PdSe$_4$Ti$_2$ (C2/m) / r²SCAN / elastic constant C$_{11}$ 99.5 GPa / elastic constant C$_{12}$ 47.8 GPa / elastic constant C$_{13}$ 57.5 GPa / elastic constant C$_{22}$ 135 GPa / elastic constant C$_{23}$ 55.7 GPa / elastic constant C$_{33}$ 120 GPa
Cu$_2$NiRh (C2/m) / r²SCAN / imaginary part of the dielectric constant due to interband transitions at 0.5 eV 95 / imaginary part of the dielectric constant due to interband transitions at 0.75 eV 67 / imaginary part of the dielectric constant due to interband transitions at 1 eV 45 / imaginary part of the dielectric constant due to interband transitions at 1.25 eV 35 / imaginary part of the dielectric constant due to interband transitions at 1.5 eV 26 / imaginary part of the dielectric constant due to interband transitions at 2 eV 19
BiCl$_6$K$_3$ (P2$_1$/c) / r²SCAN shifted to the HSE06 gap + spin-orbit coupling / direct absorption onset at α = 1 μm⁻¹ 4.01 eV / calculated excess of the optical onset over the energy gap 0.05 eV / direct absorption onset at α = 10 μm⁻¹ 4.01 eV / coefficient of direct absorption for 589 nm light 0.00 per μm / ideal PCE at 0.5 μm absorber thickness (direct transitions only) 0.0 %
CuPt$_9$Zr$_2$ (P4/mmm) / r²SCAN / rigidity modulus 86.9 GPa / Young's modulus E 232 GPa / Poisson's ratio σ 0.34 / ρ$_{calc}$ 17.7 g/cc / modulus of hydrostatic compression 238 GPa / universal elastic anisotropy index 0.38